Task: estimate the r2SCAN+SOC result for n-type conduction in SrSn2O3 [Pcca, no. 54].
Answer: Seebeck coefficient at 600 K and a carrier concentration of 1e+18 cm⁻³ -654 μV K⁻¹, Seebeck coefficient at 600 K and a carrier concentration of 1e+19 cm⁻³ -456 μV K⁻¹, Seebeck coefficient at 600 K and a carrier concentration of 1e+20 cm⁻³ -261 μV K⁻¹ and Seebeck coefficient at 600 K and a carrier concentration of 1e+21 cm⁻³ -88 μV K⁻¹

Q: What does r2SCAN+SOC give for electrons in RbAuF4 [I4/mcm] (remark: The electrons are so heavy that they may hop rather than move in bands, which the calculation assumes)?
A: The Seebeck coefficient at 600 K and a carrier concentration of 1e+18 cm⁻³ is -788 μV K⁻¹, the Seebeck coefficient at 600 K and a carrier concentration of 1e+19 cm⁻³ is -590 μV K⁻¹, the Seebeck coefficient at 600 K and a carrier concentration of 1e+20 cm⁻³ is -391 μV K⁻¹ and the Seebeck coefficient at 600 K and a carrier concentration of 1e+21 cm⁻³ is -192 μV K⁻¹.

Task: estimate the HSE06+SOC result for holes in ordered Mg0.8Cd0.2S [I-4m2, no. 119].
Answer: Seebeck coefficient at 600 K and a carrier concentration of 1e+18 cm⁻³ 734 μV K⁻¹, Seebeck coefficient at 600 K and a carrier concentration of 1e+19 cm⁻³ 536 μV K⁻¹, Seebeck coefficient at 600 K and a carrier concentration of 1e+20 cm⁻³ 338 μV K⁻¹ and Seebeck coefficient at 600 K and a carrier concentration of 1e+21 cm⁻³ 144 μV K⁻¹

Q: What does HSE06+SOC give for n-type conduction in ordered GeSe0.25S0.75 [P-1, no. 2]?
A: The Seebeck coefficient at 600 K and a carrier concentration of 1e+18 cm⁻³ is -660 μV K⁻¹, the Seebeck coefficient at 600 K and a carrier concentration of 1e+19 cm⁻³ is -462 μV K⁻¹, the Seebeck coefficient at 600 K and a carrier concentration of 1e+20 cm⁻³ is -266 μV K⁻¹ and the Seebeck coefficient at 600 K and a carrier concentration of 1e+21 cm⁻³ is -90 μV K⁻¹.

Task: estimate the r2SCAN+SOC result for n-type conduction in vacancy-ordered double perovskite Cs2TeCl6.
Answer: Seebeck coefficient at 600 K and a carrier concentration of 1e+18 cm⁻³ -683 μV K⁻¹, Seebeck coefficient at 600 K and a carrier concentration of 1e+19 cm⁻³ -485 μV K⁻¹, Seebeck coefficient at 600 K and a carrier concentration of 1e+20 cm⁻³ -289 μV K⁻¹ and Seebeck coefficient at 600 K and a carrier concentration of 1e+21 cm⁻³ -105 μV K⁻¹

Q: What does r2SCAN+SOC give for n-type conduction in CsS3 [P-1, no. 2]?
A: The Seebeck coefficient at 600 K and a carrier concentration of 1e+18 cm⁻³ is -675 μV K⁻¹, the Seebeck coefficient at 600 K and a carrier concentration of 1e+19 cm⁻³ is -477 μV K⁻¹, the Seebeck coefficient at 600 K and a carrier concentration of 1e+20 cm⁻³ is -280 μV K⁻¹ and the Seebeck coefficient at 600 K and a carrier concentration of 1e+21 cm⁻³ is -106 μV K⁻¹.

Task: estimate the r2SCAN+SOC result for holes in CaTiF6 [Fm-3m, no. 225] (remark: The holes are so heavy that they may hop rather than move in bands, which the calculation assumes).
Answer: Seebeck coefficient at 600 K and a carrier concentration of 1e+18 cm⁻³ 882 μV K⁻¹, Seebeck coefficient at 600 K and a carrier concentration of 1e+19 cm⁻³ 684 μV K⁻¹, Seebeck coefficient at 600 K and a carrier concentration of 1e+20 cm⁻³ 486 μV K⁻¹ and Seebeck coefficient at 600 K and a carrier concentration of 1e+21 cm⁻³ 286 μV K⁻¹

Task: estimate the HSE06+SOC result for n-type conduction in brannerite-type MgV2O6.
Answer: Seebeck coefficient at 600 K and a carrier concentration of 1e+18 cm⁻³ -838 μV K⁻¹, Seebeck coefficient at 600 K and a carrier concentration of 1e+19 cm⁻³ -640 μV K⁻¹, Seebeck coefficient at 600 K and a carrier concentration of 1e+20 cm⁻³ -442 μV K⁻¹ and Seebeck coefficient at 600 K and a carrier concentration of 1e+21 cm⁻³ -247 μV K⁻¹

Task: estimate the r2SCAN+SOC result for holes in CdC2O4 [P21/c, no. 14].
Answer: Seebeck coefficient at 600 K and a carrier concentration of 1e+18 cm⁻³ 791 μV K⁻¹, Seebeck coefficient at 600 K and a carrier concentration of 1e+19 cm⁻³ 592 μV K⁻¹, Seebeck coefficient at 600 K and a carrier concentration of 1e+20 cm⁻³ 394 μV K⁻¹ and Seebeck coefficient at 600 K and a carrier concentration of 1e+21 cm⁻³ 197 μV K⁻¹

Q: What does r2SCAN+SOC give for n-type conduction in CsLaCdTe3 [Cmcm, no. 63]?
A: The Seebeck coefficient at 600 K and a carrier concentration of 1e+18 cm⁻³ is -599 μV K⁻¹, the Seebeck coefficient at 600 K and a carrier concentration of 1e+19 cm⁻³ is -402 μV K⁻¹, the Seebeck coefficient at 600 K and a carrier concentration of 1e+20 cm⁻³ is -210 μV K⁻¹ and the Seebeck coefficient at 600 K and a carrier concentration of 1e+21 cm⁻³ is -74 μV K⁻¹.

Task: estimate the HSE06+SOC result for n-type conduction in Sb2F7 [P21/m, no. 11].
Answer: Seebeck coefficient at 600 K and a carrier concentration of 1e+18 cm⁻³ -721 μV K⁻¹, Seebeck coefficient at 600 K and a carrier concentration of 1e+19 cm⁻³ -523 μV K⁻¹, Seebeck coefficient at 600 K and a carrier concentration of 1e+20 cm⁻³ -325 μV K⁻¹ and Seebeck coefficient at 600 K and a carrier concentration of 1e+21 cm⁻³ -131 μV K⁻¹

Task: estimate the HSE06+SOC result for holes in Sr(ClO3)2 [Fdd2] (remark: The holes are so heavy that they may hop rather than move in bands, which the calculation assumes).
Answer: Seebeck coefficient at 600 K and a carrier concentration of 1e+18 cm⁻³ 830 μV K⁻¹, Seebeck coefficient at 600 K and a carrier concentration of 1e+19 cm⁻³ 632 μV K⁻¹, Seebeck coefficient at 600 K and a carrier concentration of 1e+20 cm⁻³ 433 μV K⁻¹ and Seebeck coefficient at 600 K and a carrier concentration of 1e+21 cm⁻³ 234 μV K⁻¹

Task: estimate the r2SCAN+SOC result for holes in ordered Ga1.5Al0.5O3 [P-1, no. 2].
Answer: Seebeck coefficient at 600 K and a carrier concentration of 1e+18 cm⁻³ 807 μV K⁻¹, Seebeck coefficient at 600 K and a carrier concentration of 1e+19 cm⁻³ 609 μV K⁻¹, Seebeck coefficient at 600 K and a carrier concentration of 1e+20 cm⁻³ 410 μV K⁻¹ and Seebeck coefficient at 600 K and a carrier concentration of 1e+21 cm⁻³ 213 μV K⁻¹

Task: estimate the HSE06+SOC result for n-type conduction in Rb2SiS3 [C2/m, no. 12].
Answer: Seebeck coefficient at 600 K and a carrier concentration of 1e+18 cm⁻³ -594 μV K⁻¹, Seebeck coefficient at 600 K and a carrier concentration of 1e+19 cm⁻³ -397 μV K⁻¹, Seebeck coefficient at 600 K and a carrier concentration of 1e+20 cm⁻³ -207 μV K⁻¹ and Seebeck coefficient at 600 K and a carrier concentration of 1e+21 cm⁻³ -59 μV K⁻¹

Q: What does r2SCAN+SOC give for holes in monoclinic ZrO2?
A: The Seebeck coefficient at 600 K and a carrier concentration of 1e+18 cm⁻³ is 754 μV K⁻¹, the Seebeck coefficient at 600 K and a carrier concentration of 1e+19 cm⁻³ is 555 μV K⁻¹, the Seebeck coefficient at 600 K and a carrier concentration of 1e+20 cm⁻³ is 357 μV K⁻¹ and the Seebeck coefficient at 600 K and a carrier concentration of 1e+21 cm⁻³ is 162 μV K⁻¹.

Q: What does HSE06+SOC give for n-type conduction in Na2GeTeO6 [P-31c, no. 163]?
A: The Seebeck coefficient at 600 K and a carrier concentration of 1e+18 cm⁻³ is -487 μV K⁻¹, the Seebeck coefficient at 600 K and a carrier concentration of 1e+19 cm⁻³ is -292 μV K⁻¹ and the Seebeck coefficient at 600 K and a carrier concentration of 1e+20 cm⁻³ is -121 μV K⁻¹.

Task: estimate the r2SCAN+SOC result for n-type conduction in CaGeO3 perovskite [Pnma, no. 62].
Answer: Seebeck coefficient at 600 K and a carrier concentration of 1e+18 cm⁻³ -496 μV K⁻¹, Seebeck coefficient at 600 K and a carrier concentration of 1e+19 cm⁻³ -300 μV K⁻¹ and Seebeck coefficient at 600 K and a carrier concentration of 1e+20 cm⁻³ -126 μV K⁻¹

Q: What does r2SCAN+SOC give for holes in IrAsP [P21/c] (remark: The undoped crystal's own electrons and holes change the coefficient by 10 μV/K or more up to 10¹⁸ per cm³ at 900 K, and the second set's often at heavier doping and lower temperature too. Those values hang on the gap, and on giving electrons and holes the same relaxation time. r2SCAN usually makes a gap too narrow. HSE06 gives these bands a gap of 1.30 eV)?
A: The Seebeck coefficient at 600 K and a carrier concentration of 1e+18 cm⁻³ is 578 μV K⁻¹, the Seebeck coefficient at 600 K and a carrier concentration of 1e+19 cm⁻³ is 382 μV K⁻¹, the Seebeck coefficient at 600 K and a carrier concentration of 1e+20 cm⁻³ is 208 μV K⁻¹ and the Seebeck coefficient at 600 K and a carrier concentration of 1e+21 cm⁻³ is 103 μV K⁻¹.

Task: estimate the HSE06+SOC result for holes in BaAlGeF [P4/nmm].
Answer: Seebeck coefficient at 600 K and a carrier concentration of 1e+18 cm⁻³ 35 μV K⁻¹, Seebeck coefficient at 600 K and a carrier concentration of 1e+19 cm⁻³ 35 μV K⁻¹, Seebeck coefficient at 600 K and a carrier concentration of 1e+20 cm⁻³ 44 μV K⁻¹ and Seebeck coefficient at 600 K and a carrier concentration of 1e+21 cm⁻³ 31 μV K⁻¹

Q: What does r2SCAN+SOC give for n-type conduction in Mg4P6ON12 [I-43m, no. 217]?
A: The Seebeck coefficient at 600 K and a carrier concentration of 1e+18 cm⁻³ is -522 μV K⁻¹, the Seebeck coefficient at 600 K and a carrier concentration of 1e+19 cm⁻³ is -326 μV K⁻¹, the Seebeck coefficient at 600 K and a carrier concentration of 1e+20 cm⁻³ is -147 μV K⁻¹ and the Seebeck coefficient at 600 K and a carrier concentration of 1e+21 cm⁻³ is -41 μV K⁻¹.

Task: estimate the r2SCAN+SOC result for holes in LuBiO3 [Pnma, no. 62].
Answer: Seebeck coefficient at 600 K and a carrier concentration of 1e+18 cm⁻³ 680 μV K⁻¹, Seebeck coefficient at 600 K and a carrier concentration of 1e+19 cm⁻³ 483 μV K⁻¹, Seebeck coefficient at 600 K and a carrier concentration of 1e+20 cm⁻³ 290 μV K⁻¹ and Seebeck coefficient at 600 K and a carrier concentration of 1e+21 cm⁻³ 132 μV K⁻¹

Q: What does r2SCAN+SOC give for holes in BaCuBi [P63/mmc, no. 194] (remark: The undoped crystal's own electrons and holes change the coefficient by 10 μV/K or more up to 10²⁰ per cm³ at 300 K, up to 10²⁰ at 600 K and up to 10²⁰ at 900 K, and the second set's often at heavier doping and lower temperature too. Those values, of which some even have their sign reversed, hang on the overlap, and on giving electrons and holes the same relaxation time. r2SCAN can close a real gap)?
A: The Seebeck coefficient at 600 K and a carrier concentration of 1e+18 cm⁻³ is -21 μV K⁻¹, the Seebeck coefficient at 600 K and a carrier concentration of 1e+19 cm⁻³ is -18 μV K⁻¹, the Seebeck coefficient at 600 K and a carrier concentration of 1e+20 cm⁻³ is 17 μV K⁻¹ and the Seebeck coefficient at 600 K and a carrier concentration of 1e+21 cm⁻³ is 29 μV K⁻¹.

Task: estimate the r2SCAN+SOC result for n-type conduction in Mg2ZnS3 [Cc, no. 9].
Answer: Seebeck coefficient at 600 K and a carrier concentration of 1e+18 cm⁻³ -411 μV K⁻¹, Seebeck coefficient at 600 K and a carrier concentration of 1e+19 cm⁻³ -220 μV K⁻¹ and Seebeck coefficient at 600 K and a carrier concentration of 1e+20 cm⁻³ -79 μV K⁻¹

Task: estimate the r2SCAN+SOC result for n-type conduction in LuYO2(O2) [Cm, no. 8].
Answer: Seebeck coefficient at 600 K and a carrier concentration of 1e+18 cm⁻³ -816 μV K⁻¹, Seebeck coefficient at 600 K and a carrier concentration of 1e+19 cm⁻³ -618 μV K⁻¹, Seebeck coefficient at 600 K and a carrier concentration of 1e+20 cm⁻³ -419 μV K⁻¹ and Seebeck coefficient at 600 K and a carrier concentration of 1e+21 cm⁻³ -219 μV K⁻¹

Q: What does r2SCAN+SOC give for holes in xenotime-type DyAsO4?
A: The Seebeck coefficient at 600 K and a carrier concentration of 1e+18 cm⁻³ is 840 μV K⁻¹, the Seebeck coefficient at 600 K and a carrier concentration of 1e+19 cm⁻³ is 641 μV K⁻¹, the Seebeck coefficient at 600 K and a carrier concentration of 1e+20 cm⁻³ is 443 μV K⁻¹ and the Seebeck coefficient at 600 K and a carrier concentration of 1e+21 cm⁻³ is 249 μV K⁻¹.

Q: What does r2SCAN+SOC give for n-type conduction in β-GeS2?
A: The Seebeck coefficient at 600 K and a carrier concentration of 1e+18 cm⁻³ is -614 μV K⁻¹, the Seebeck coefficient at 600 K and a carrier concentration of 1e+19 cm⁻³ is -415 μV K⁻¹, the Seebeck coefficient at 600 K and a carrier concentration of 1e+20 cm⁻³ is -218 μV K⁻¹ and the Seebeck coefficient at 600 K and a carrier concentration of 1e+21 cm⁻³ is -47 μV K⁻¹.

Task: estimate the HSE06+SOC result for electrons in InGaN2 [Pmc21].
Answer: Seebeck coefficient at 600 K and a carrier concentration of 1e+18 cm⁻³ -332 μV K⁻¹, Seebeck coefficient at 600 K and a carrier concentration of 1e+19 cm⁻³ -153 μV K⁻¹ and Seebeck coefficient at 600 K and a carrier concentration of 1e+20 cm⁻³ -47 μV K⁻¹

Q: What does r2SCAN+SOC give for holes in Ba2LaBiO6 [C2/m, no. 12]?
A: The Seebeck coefficient at 600 K and a carrier concentration of 1e+18 cm⁻³ is 814 μV K⁻¹, the Seebeck coefficient at 600 K and a carrier concentration of 1e+19 cm⁻³ is 616 μV K⁻¹, the Seebeck coefficient at 600 K and a carrier concentration of 1e+20 cm⁻³ is 418 μV K⁻¹ and the Seebeck coefficient at 600 K and a carrier concentration of 1e+21 cm⁻³ is 228 μV K⁻¹.

Task: estimate the HSE06+SOC result for n-type conduction in Ca4AsPO [I4mm, no. 107].
Answer: Seebeck coefficient at 600 K and a carrier concentration of 1e+18 cm⁻³ -456 μV K⁻¹, Seebeck coefficient at 600 K and a carrier concentration of 1e+19 cm⁻³ -262 μV K⁻¹ and Seebeck coefficient at 600 K and a carrier concentration of 1e+20 cm⁻³ -102 μV K⁻¹

Q: What does HSE06+SOC give for n-type conduction in SnC2O4 [C2/c, no. 15]?
A: The Seebeck coefficient at 600 K and a carrier concentration of 1e+18 cm⁻³ is -791 μV K⁻¹, the Seebeck coefficient at 600 K and a carrier concentration of 1e+19 cm⁻³ is -592 μV K⁻¹, the Seebeck coefficient at 600 K and a carrier concentration of 1e+20 cm⁻³ is -394 μV K⁻¹ and the Seebeck coefficient at 600 K and a carrier concentration of 1e+21 cm⁻³ is -197 μV K⁻¹.

Task: estimate the r2SCAN+SOC result for holes in ThNBr [P4/nmm, no. 129].
Answer: Seebeck coefficient at 600 K and a carrier concentration of 1e+18 cm⁻³ 773 μV K⁻¹, Seebeck coefficient at 600 K and a carrier concentration of 1e+19 cm⁻³ 575 μV K⁻¹, Seebeck coefficient at 600 K and a carrier concentration of 1e+20 cm⁻³ 377 μV K⁻¹ and Seebeck coefficient at 600 K and a carrier concentration of 1e+21 cm⁻³ 183 μV K⁻¹

Task: estimate the HSE06+SOC result for holes in Tl2PbCr2O8 [R-3m, no. 166].
Answer: Seebeck coefficient at 600 K and a carrier concentration of 1e+18 cm⁻³ 775 μV K⁻¹, Seebeck coefficient at 600 K and a carrier concentration of 1e+19 cm⁻³ 577 μV K⁻¹, Seebeck coefficient at 600 K and a carrier concentration of 1e+20 cm⁻³ 379 μV K⁻¹ and Seebeck coefficient at 600 K and a carrier concentration of 1e+21 cm⁻³ 182 μV K⁻¹